- PtF₃ on Si-terminated PtSi(011) (cell axes b < a < c) pre-covered with 12.7 Pt/nm², 1.58 nm² cell: rev-vdW-DF2 (remark: the surface itself rearranges; a bond is so stretched that an adsorbate may be little more than its pieces; the layer rearranges into a lower form than its reference; an adsorbed state may be short-lived; the layer has a lower arrangement that the search missed; the layer is metastable) shortest Pt(adsorbate)–Pt(surface) bond length 2.56 Å, shortest adsorbate-to-substrate F–Pt bond distance 2.09 Å, longest platinum-fluorine bond length in the adsorbate 2.00 Å